crystal  space group  case  method  cleavage energy Ecl [J m⁻²]
HfVSe₃Te  Cm, monoclinic  2D sheet, number of layers: 2  rVV10  0.4
HfPtSe3Te  Cm  sheet, 1 layer  rVV10  0.5